With rigid-ion Morse (force field), we obtain for barium orthogermanate (I4/mmm) an average volume per atom of 15 Å³ per atom.

Calculations on neutral Al_P in SrAl2P2 (P63/mmc) (40-atom cell, μ_i = μ_i(pure element)) with AM05 (remark: doubtful: it includes the strain energy of another functional's geometry) yield a formation enthalpy of 3.5 eV.